Simulation summary

SrCo2B2 [I4/mmm] by r2SCAN → stiffness coefficient c11 286 GPa, stiffness coefficient c12 66.1 GPa, stiffness coefficient c13 42.8 GPa, stiffness coefficient c33 160 GPa, stiffness coefficient c44 46.9 GPa, stiffness coefficient c66 123 GPa
orthorhombic SrIrGaAl₃ [Pmma] by r2SCAN → stiffness coefficient c11 136 GPa, stiffness coefficient c12 60.6 GPa, stiffness coefficient c13 32.1 GPa, stiffness coefficient c22 151 GPa, stiffness coefficient c23 41.2 GPa, stiffness coefficient c33 100 GPa
monoclinic TiMoAs₄ [Cm] by r2SCAN → stiffness coefficient c46 12.5 GPa
triclinic Ca₂LaMoO₆ [P1̄] by r2SCAN+U → stiffness coefficient c44 56.1 GPa, stiffness coefficient c55 58.5 GPa, stiffness coefficient c66 68.5 GPa, stiffness coefficient c14 -2.3 GPa, stiffness coefficient c15 11.2 GPa, stiffness coefficient c16 5.2 GPa
orthorhombic SrZnHf₂N₄ [Cmcm] by r2SCAN → stiffness coefficient c11 394 GPa, stiffness coefficient c12 77.9 GPa, stiffness coefficient c13 80.0 GPa, stiffness coefficient c22 354 GPa, stiffness coefficient c23 86.7 GPa, stiffness coefficient c33 324 GPa
Co4Ga [P-1] by r2SCAN → stiffness coefficient c24 3.8 GPa, stiffness coefficient c25 45.4 GPa, stiffness coefficient c26 -3.4 GPa, stiffness coefficient c34 -1.9 GPa, stiffness coefficient c35 -4.6 GPa, stiffness coefficient c36 -9.3 GPa
Ca2In3Ga2 [C2/m] by r2SCAN → stiffness coefficient c46 -7.7 GPa
orthorhombic Ta₄W₃Ru [Pmmm] by r2SCAN → stiffness coefficient c44 138 GPa, stiffness coefficient c55 99.4 GPa, stiffness coefficient c66 102 GPa
monoclinic Ca₂AgAl₆ [C2/m] by r2SCAN → stiffness coefficient c44 40.8 GPa, stiffness coefficient c55 39.5 GPa, stiffness coefficient c66 41.5 GPa, stiffness coefficient c15 16.7 GPa, stiffness coefficient c25 -2.6 GPa, stiffness coefficient c35 -5.1 GPa
orthorhombic Sr₄In₃Sn [Pmm2] by r2SCAN → stiffness coefficient c11 63.3 GPa, stiffness coefficient c12 21.0 GPa, stiffness coefficient c13 17.3 GPa, stiffness coefficient c22 45.9 GPa, stiffness coefficient c23 16.0 GPa, stiffness coefficient c33 63.7 GPa
rhombohedral Mg₂FePtO₆ [R3] by r2SCAN+U → stiffness coefficient c15 3.7 GPa
tetragonal La₂RhAu₃Zn₄ [P4̄m2] by r2SCAN → stiffness coefficient c11 110 GPa, stiffness coefficient c12 94.5 GPa, stiffness coefficient c13 90.9 GPa, stiffness coefficient c33 122 GPa, stiffness coefficient c44 29.8 GPa, stiffness coefficient c66 21.7 GPa
orthorhombic Rh₃PdSi₂ [Pmc2₁] by r2SCAN → stiffness coefficient c11 309 GPa, stiffness coefficient c12 192 GPa, stiffness coefficient c13 192 GPa, stiffness coefficient c22 361 GPa, stiffness coefficient c23 205 GPa, stiffness coefficient c33 212 GPa
monoclinic aluminum orthoniobate [C2/m] by r2SCAN → stiffness coefficient c44 61.0 GPa, stiffness coefficient c55 67.6 GPa, stiffness coefficient c66 59.1 GPa, stiffness coefficient c15 -6.4 GPa, stiffness coefficient c25 10.1 GPa, stiffness coefficient c35 3.5 GPa
CdC2O4·3H2O [P-1] by r2SCAN+rVV10 → stiffness coefficient c45 -2.1 GPa, stiffness coefficient c46 1.5 GPa, stiffness coefficient c56 -7.2 GPa
α-Sr₂GeN₂ by r2SCAN → stiffness coefficient c11 132 GPa, stiffness coefficient c12 49.8 GPa, stiffness coefficient c13 35.0 GPa, stiffness coefficient c33 119 GPa, stiffness coefficient c44 35.4 GPa, stiffness coefficient c66 43.1 GPa
tetragonal Y₂Ni₃Ga₄Al [P4̄m2] by r2SCAN → stiffness coefficient c11 159 GPa, stiffness coefficient c12 77.0 GPa, stiffness coefficient c13 97.1 GPa, stiffness coefficient c33 166 GPa, stiffness coefficient c44 53.1 GPa, stiffness coefficient c66 39.9 GPa
monoclinic Rb₂Tl₂PdO₆ [C2/m] by r2SCAN → stiffness coefficient c44 16.1 GPa, stiffness coefficient c55 21.0 GPa, stiffness coefficient c66 43.7 GPa, stiffness coefficient c15 -5.7 GPa, stiffness coefficient c25 0.2 GPa, stiffness coefficient c35 -5.5 GPa
monoclinic K₂CuH₂F₈ [P2₁/c] by r2SCAN → stiffness coefficient c46 1.2 GPa
triclinic C₆H₅AsN₂S₂ [P1̄] by r2SCAN+rVV10 → stiffness coefficient c45 -1.3 GPa, stiffness coefficient c46 0.5 GPa, stiffness coefficient c56 -2.6 GPa
PrCuAl [P-62m] by r2SCAN → stiffness coefficient c11 98.7 GPa, stiffness coefficient c12 47.4 GPa, stiffness coefficient c13 64.4 GPa, stiffness coefficient c33 117 GPa, stiffness coefficient c44 48.5 GPa
orthorhombic TaNb₁₂Sb₃ [Pmmm] by r2SCAN → stiffness coefficient c11 317 GPa, stiffness coefficient c12 107 GPa, stiffness coefficient c13 109 GPa, stiffness coefficient c22 324 GPa, stiffness coefficient c23 111 GPa, stiffness coefficient c33 316 GPa
monoclinic LuBiO₃ [C2/c] by r2SCAN → stiffness coefficient c44 47.3 GPa, stiffness coefficient c55 56.0 GPa, stiffness coefficient c66 43.2 GPa, stiffness coefficient c15 4.7 GPa, stiffness coefficient c25 8.8 GPa, stiffness coefficient c35 -0.7 GPa
hexagonal Sc₃RhGa₅ [P6̄2m] by r2SCAN → stiffness coefficient c11 185 GPa, stiffness coefficient c12 57.8 GPa, stiffness coefficient c13 74.8 GPa, stiffness coefficient c33 188 GPa, stiffness coefficient c44 85.2 GPa
monoclinic Nb₃Mo₇ [C2/m] by r2SCAN → stiffness coefficient c11 414 GPa, stiffness coefficient c12 152 GPa, stiffness coefficient c13 164 GPa, stiffness coefficient c22 372 GPa, stiffness coefficient c23 206 GPa, stiffness coefficient c33 361 GPa
Cu4AgAu3 [I4/mmm] by r2SCAN → stiffness coefficient c11 196 GPa, stiffness coefficient c12 112 GPa, stiffness coefficient c13 143 GPa, stiffness coefficient c33 157 GPa, stiffness coefficient c44 69.1 GPa, stiffness coefficient c66 24.2 GPa
BaCuP2O7 [P-1] by r2SCAN → stiffness coefficient c24 4.1 GPa, stiffness coefficient c25 7.0 GPa, stiffness coefficient c26 -2.1 GPa, stiffness coefficient c34 -4.5 GPa, stiffness coefficient c35 -2.0 GPa, stiffness coefficient c36 3.4 GPa
orthorhombic MgHfZnSn [Pmmm] by r2SCAN → stiffness coefficient c44 57.7 GPa, stiffness coefficient c55 57.4 GPa, stiffness coefficient c66 62.7 GPa
orthorhombic Y₂AuN [Cmcm] by r2SCAN → stiffness coefficient c44 49.5 GPa, stiffness coefficient c55 64.0 GPa, stiffness coefficient c66 14.2 GPa
orthorhombic LaTaON₂ (lanthanum tantalum oxynitride) [Pmc2₁] by r2SCAN → stiffness coefficient c11 402 GPa, stiffness coefficient c12 150 GPa, stiffness coefficient c13 138 GPa, stiffness coefficient c22 329 GPa, stiffness coefficient c23 78.7 GPa, stiffness coefficient c33 228 GPa
Sc3AlSi2 [Immm] by r2SCAN → stiffness coefficient c11 174 GPa, stiffness coefficient c12 69.5 GPa, stiffness coefficient c13 30.0 GPa, stiffness coefficient c22 186 GPa, stiffness coefficient c23 46.4 GPa, stiffness coefficient c33 223 GPa
Hf3Mn2Ag [P4/mmm] by r2SCAN → stiffness coefficient c11 276 GPa, stiffness coefficient c12 72.6 GPa, stiffness coefficient c13 103 GPa, stiffness coefficient c33 194 GPa, stiffness coefficient c44 53.9 GPa, stiffness coefficient c66 51.4 GPa